| Formula | Space group | Functional | Result |
|---|---|---|---|
| Zr6Ni7Al16 | Fm-3m | r2SCAN | interband imaginary permittivity ε″ at 3 eV 13; interband imaginary permittivity ε″ at 5 eV 13 |
| HfNbSb | Pmmn | r2SCAN | interband imaginary permittivity ε″ at 0.5 eV 55; interband imaginary permittivity ε″ at 0.75 eV 52; interband imaginary permittivity ε″ at 1 eV 39; interband imaginary permittivity ε″ at 1.25 eV 28; interband imaginary permittivity ε″ at 1.5 eV 24; interband imaginary permittivity ε″ at 2 eV 23 |
| A15 Mo3Ga | - | r2SCAN | interband imaginary permittivity ε″ at 3 eV 26; interband imaginary permittivity ε″ at 5 eV 12 |
| CaSc6Se8 | Fm-3m | r2SCAN | interband imaginary permittivity ε″ at 0.5 eV 2.5; interband imaginary permittivity ε″ at 0.75 eV 3.9; interband imaginary permittivity ε″ at 1 eV 5.8; interband imaginary permittivity ε″ at 1.25 eV 2.9; interband imaginary permittivity ε″ at 1.5 eV 1.8; interband imaginary permittivity ε″ at 2 eV 0.58 |
| BaSrPd4 | F-43m | r2SCAN | interband imaginary permittivity ε″ at 3 eV 11; interband imaginary permittivity ε″ at 5 eV 6.8 |
| Sr2AgAu | Amm2 | r2SCAN | interband imaginary permittivity ε″ at 3 eV 5.3; interband imaginary permittivity ε″ at 5 eV 3.7 |
| Mg5Ag2 | C2/c | r2SCAN | interband imaginary permittivity ε″ at 3 eV 4.7; interband imaginary permittivity ε″ at 5 eV 1.0 |
| SrTaO3 | P4/mbm | r2SCAN | interband imaginary permittivity ε″ at 0.5 eV 0.85; interband imaginary permittivity ε″ at 0.75 eV 0.27; interband imaginary permittivity ε″ at 1 eV 0.11; interband imaginary permittivity ε″ at 1.25 eV 0.06; interband imaginary permittivity ε″ at 1.5 eV 0.04; interband imaginary permittivity ε″ at 2 eV 0.15 |
| Pd2CuAg | R-3m | r2SCAN | interband imaginary permittivity ε″ at 0.5 eV 29; interband imaginary permittivity ε″ at 0.75 eV 31; interband imaginary permittivity ε″ at 1 eV 27; interband imaginary permittivity ε″ at 1.25 eV 23; interband imaginary permittivity ε″ at 1.5 eV 20; interband imaginary permittivity ε″ at 2 eV 16 |
| ScAu2Sb | P4/mmm | r2SCAN | interband imaginary permittivity ε″ at 3 eV 13; interband imaginary permittivity ε″ at 5 eV 6.7 |
| MgNiRh2 | I-4m2 | r2SCAN | interband imaginary permittivity ε″ at 0.5 eV 107; interband imaginary permittivity ε″ at 0.75 eV 84; interband imaginary permittivity ε″ at 1 eV 59; interband imaginary permittivity ε″ at 1.25 eV 49; interband imaginary permittivity ε″ at 1.5 eV 41; interband imaginary permittivity ε″ at 2 eV 32 |
| Ca3La3Ni4 | Amm2 | r2SCAN | interband imaginary permittivity ε″ at 3 eV 11; interband imaginary permittivity ε″ at 5 eV 3.4 |
| Ti4SiP | P4/mcc | r2SCAN | interband imaginary permittivity ε″ at 0.5 eV 62; interband imaginary permittivity ε″ at 0.75 eV 38; interband imaginary permittivity ε″ at 1 eV 35; interband imaginary permittivity ε″ at 1.25 eV 30; interband imaginary permittivity ε″ at 1.5 eV 28; interband imaginary permittivity ε″ at 2 eV 22 |
| ordered Pt3Ga0.5Al0.5 | P4/mmm | r2SCAN | interband imaginary permittivity ε″ at 3 eV 16; interband imaginary permittivity ε″ at 5 eV 6.3 |
| Ti8FeAg3 | P4/mmm | r2SCAN | interband imaginary permittivity ε″ at 3 eV 15; interband imaginary permittivity ε″ at 5 eV 6.8 |
| AuGeTe2 | Pmm2 | r2SCAN+rVV10 | interband imaginary permittivity ε″ at 3 eV 12; interband imaginary permittivity ε″ at 5 eV 3.4 |
| Pd6Cu2In | C2/m | r2SCAN | interband imaginary permittivity ε″ at 3 eV 9.3; interband imaginary permittivity ε″ at 5 eV 5.5 |
| Nb12IrAu3 | Pmmm | r2SCAN | interband imaginary permittivity ε″ at 0.5 eV 135; interband imaginary permittivity ε″ at 0.75 eV 89; interband imaginary permittivity ε″ at 1 eV 64; interband imaginary permittivity ε″ at 1.25 eV 49; interband imaginary permittivity ε″ at 1.5 eV 43; interband imaginary permittivity ε″ at 2 eV 33 |
| Fe6Ge2C | P4/mmm | r2SCAN | interband imaginary permittivity ε″ at 3 eV 15; interband imaginary permittivity ε″ at 5 eV 9.9 |
| Ta2CuZn | P4mm | r2SCAN | interband imaginary permittivity ε″ at 0.5 eV 54; interband imaginary permittivity ε″ at 0.75 eV 29; interband imaginary permittivity ε″ at 1 eV 37; interband imaginary permittivity ε″ at 1.25 eV 34; interband imaginary permittivity ε″ at 1.5 eV 22; interband imaginary permittivity ε″ at 2 eV 19 |
| FeCoRhPt | I-4m2 | r2SCAN | interband imaginary permittivity ε″ at 0.5 eV 31; interband imaginary permittivity ε″ at 0.75 eV 41; interband imaginary permittivity ε″ at 1 eV 37; interband imaginary permittivity ε″ at 1.25 eV 29; interband imaginary permittivity ε″ at 1.5 eV 28; interband imaginary permittivity ε″ at 2 eV 30 |
| Pt9InAl2 | P4/mmm | r2SCAN | interband imaginary permittivity ε″ at 0.5 eV 25; interband imaginary permittivity ε″ at 0.75 eV 21; interband imaginary permittivity ε″ at 1 eV 26; interband imaginary permittivity ε″ at 1.25 eV 26; interband imaginary permittivity ε″ at 1.5 eV 24; interband imaginary permittivity ε″ at 2 eV 38 |
| MgCoIn | Pmmm | r2SCAN | interband imaginary permittivity ε″ at 0.5 eV 15; interband imaginary permittivity ε″ at 0.75 eV 16; interband imaginary permittivity ε″ at 1 eV 29; interband imaginary permittivity ε″ at 1.25 eV 45; interband imaginary permittivity ε″ at 1.5 eV 48; interband imaginary permittivity ε″ at 2 eV 20 |
| Y6Pt2Se3S | C2/m | r2SCAN | interband imaginary permittivity ε″ at 3 eV 4.1; interband imaginary permittivity ε″ at 5 eV 6.8 |
| Ag3Ga5 | Pmm2 | r2SCAN | interband imaginary permittivity ε″ at 3 eV 7.4; interband imaginary permittivity ε″ at 5 eV 2.6 |
| YSc2Pd4In | R-3m | r2SCAN | interband imaginary permittivity ε″ at 3 eV 6.6; interband imaginary permittivity ε″ at 5 eV 13 |
| Er7Ni2Te2 | Imm2 | r2SCAN | interband imaginary permittivity ε″ at 0.5 eV 42; interband imaginary permittivity ε″ at 0.75 eV 30; interband imaginary permittivity ε″ at 1 eV 26; interband imaginary permittivity ε″ at 1.25 eV 21; interband imaginary permittivity ε″ at 1.5 eV 20; interband imaginary permittivity ε″ at 2 eV 12 |
| MgFeRh4Ga2 | P4/mmm | r2SCAN | interband imaginary permittivity ε″ at 0.5 eV 20; interband imaginary permittivity ε″ at 0.75 eV 27; interband imaginary permittivity ε″ at 1 eV 23; interband imaginary permittivity ε″ at 1.25 eV 27; interband imaginary permittivity ε″ at 1.5 eV 25; interband imaginary permittivity ε″ at 2 eV 25 |
| MnFe2Zn | P4/mmm | r2SCAN | interband imaginary permittivity ε″ at 0.5 eV 32; interband imaginary permittivity ε″ at 0.75 eV 33; interband imaginary permittivity ε″ at 1 eV 24; interband imaginary permittivity ε″ at 1.25 eV 24; interband imaginary permittivity ε″ at 1.5 eV 19; interband imaginary permittivity ε″ at 2 eV 17 |
| DyIr2B2 | Fddd | r2SCAN | interband imaginary permittivity ε″ at 0.5 eV 41; interband imaginary permittivity ε″ at 0.75 eV 23; interband imaginary permittivity ε″ at 1 eV 16; interband imaginary permittivity ε″ at 1.25 eV 12; interband imaginary permittivity ε″ at 1.5 eV 9.0; interband imaginary permittivity ε″ at 2 eV 9.8 |
| Ni2Ga2Ge | P-3m1 | r2SCAN | interband imaginary permittivity ε″ at 0.5 eV 27; interband imaginary permittivity ε″ at 0.75 eV 24; interband imaginary permittivity ε″ at 1 eV 28; interband imaginary permittivity ε″ at 1.25 eV 26; interband imaginary permittivity ε″ at 1.5 eV 27; interband imaginary permittivity ε″ at 2 eV 20 |
| GeTe | P3m1 | r2SCAN+rVV10 | interband imaginary permittivity ε″ at 0.5 eV 0.00; interband imaginary permittivity ε″ at 0.75 eV 0.00; interband imaginary permittivity ε″ at 1 eV 0.00; interband imaginary permittivity ε″ at 1.25 eV 0.07; interband imaginary permittivity ε″ at 1.5 eV 2.7; interband imaginary permittivity ε″ at 2 eV 5.7 |